The initial uptake of tetraisopropoxohafnium with no inhibitor on model native CuO_x surface (Cu2O(100), 5.6 bridge-bonded OH per nm²) relative to an amorphous SiO2 surface (4.1 OH per nm²) (10 Pa precursor partial pressure) was studied in transition-state theory on r2SCAN+rVV10 (no better than guessing on published processes) (remark: this method missed its lab check on sticking probabilities; first steps on ideal surfaces, not a film's selectivity; one patch of a glass that a learned potential made; the slab has a lower form; this approach missed its lab check on selectivity), where its log10(rate on oxidised Cu / rate on SiO2) at 150 °C equals 0.0, its log10(rate on oxidised Cu / rate on SiO2) at 250 °C equals 0.0 and its log10(rate on oxidised Cu / rate on SiO2) at 350 °C equals 0.0.